Within hybrid DFT (HSE06), silver incorporated on the lithium sublattice in LiLa₂FeO₆ (space group R3̄) (1 out of 4) (remark: not the ground state; doubtful) is found to have a calculated largest eigenvalue gap in the neighborhood of the Fermi level of 0.568 eV.

Within DFT (r2SCAN), Nb₂Sn (space group I4/mmm) is found to have an a of 3.551 Å and a lattice parameter c of 9.109 Å.

Within DFT (PBEsol), the (100) surface of LaPdMnGe2 (space group I-4m2) (4.2 Å film) is found to have a total magnetic moment per atom of 0.64 μ_B/atom.

Within DFT (r2SCAN), Au₆In₅Bi (space group R32) (remark: doubtful) is found to have an energy of mixing ΔE_mix (reference states: AuBi and AuIn, both in space group P63/mmc) of -2.628 meV per atom.